First-principles data

Co(CO)3(NO) adsorbed on Co/Si-terminated CoSi2(110) / rev-vdW-DF2 (remark: this method missed its lab check on binding energies; a bond is so stretched that an adsorbate may be little more than its pieces; a ligand is bound by another atom than usual) / free energy of adsorption with harmonic vibrational contributions at 200 °C and 10 Pa -0.93 eV / free energy of adsorption with harmonic vibrational contributions at 300 °C and 10 Pa -0.62 eV / free energy of adsorption with harmonic vibrational contributions at 400 °C and 10 Pa -0.32 eV
CHCCHCCF2 on θ-CuAl2(101), Al/Cu termination / RPBE//rev-vdW-DF2 (remark: the same calculation in rev-vdW-DF2 missed its lab check on binding energies) / free energy of adsorption with harmonic vibrational contributions at 200 °C and 10 Pa -0.24 eV / free energy of adsorption with harmonic vibrational contributions at 300 °C and 10 Pa 0.09 eV / free energy of adsorption with harmonic vibrational contributions at 400 °C and 10 Pa 0.42 eV
Mo(C6H6)2 on the (111) surface of molybdenum / rev-vdW-DF2 (remark: this method missed its lab check on binding energies) / free energy of adsorption with harmonic vibrational contributions at 200 °C and 10 Pa -0.23 eV / free energy of adsorption with harmonic vibrational contributions at 300 °C and 10 Pa 0.02 eV / free energy of adsorption with harmonic vibrational contributions at 400 °C and 10 Pa 0.27 eV
ring-closed CH(SiCl3)CHCHCHCH adsorbed on the silicon-terminated (110) face of Mo5Si3 / optB88-vdW//rev-vdW-DF2 (remark: the same calculation in rev-vdW-DF2 missed its lab check on binding energies) / free energy of adsorption with harmonic vibrational contributions at 200 °C and 10 Pa -0.15 eV / free energy of adsorption with harmonic vibrational contributions at 300 °C and 10 Pa 0.16 eV / free energy of adsorption with harmonic vibrational contributions at 400 °C and 10 Pa 0.47 eV
CH3CHNCH3 adsorbed on the Al/Cu-terminated (001) surface of η2-CuAl, indexed with b < c < a / RPBE//rev-vdW-DF2 (remark: the same calculation in rev-vdW-DF2 missed its lab check on binding energies) / free energy of adsorption with harmonic vibrational contributions at 200 °C and 10 Pa 0.63 eV / free energy of adsorption with harmonic vibrational contributions at 300 °C and 10 Pa 0.91 eV / free energy of adsorption with harmonic vibrational contributions at 400 °C and 10 Pa 1.20 eV
CH3CCH on the (100) surface of rhodium / optB88-vdW//rev-vdW-DF2 (remark: the same calculation in rev-vdW-DF2 missed its lab check on binding energies) / free energy of adsorption with harmonic vibrational contributions at 200 °C and 10 Pa -1.89 eV / free energy of adsorption with harmonic vibrational contributions at 300 °C and 10 Pa -1.62 eV / free energy of adsorption with harmonic vibrational contributions at 400 °C and 10 Pa -1.36 eV
SiCl3N(C(CH3)(NCH3))(CH3) adsorbed on Ni/Si-terminated NiSi(010) (axes b < a < c) / optB88-vdW//rev-vdW-DF2 (remark: the same calculation in rev-vdW-DF2 missed its lab check on binding energies; a lower, chelated state may have been missed) / free energy of adsorption with harmonic vibrational contributions at 200 °C and 10 Pa -0.17 eV / free energy of adsorption with harmonic vibrational contributions at 300 °C and 10 Pa 0.16 eV / free energy of adsorption with harmonic vibrational contributions at 400 °C and 10 Pa 0.49 eV
CF4 on the (111) surface of platinum / optB88-vdW//rev-vdW-DF2 (remark: the same calculation in rev-vdW-DF2 missed its lab check on binding energies) / free energy of adsorption with harmonic vibrational contributions at 200 °C and 10 Pa 0.81 eV / free energy of adsorption with harmonic vibrational contributions at 300 °C and 10 Pa 1.01 eV / free energy of adsorption with harmonic vibrational contributions at 400 °C and 10 Pa 1.21 eV